formula	symmetry	case	method	enthalpy of formation [eV/atom]
AlTa3N4	No. 194	-	r2SCAN	-1.31
Sc12Co6In	No. 204	-	r2SCAN	-0.22
ThBi3N	No. 11	-	r2SCAN+rVV10	-0.78
K3Li4Ba4Zn4GaF24	R3m	-	r2SCAN	-3.23
GaAl3Ge2SbAs3	No. 160	-	r2SCAN	-0.33
LiNb4O8	No. 2	-	r2SCAN	-2.65
LaUSe2	No. 166	-	r2SCAN	-1.84
Sr16PdZr7O32	No. 10	no spin	r2SCAN0	-3.26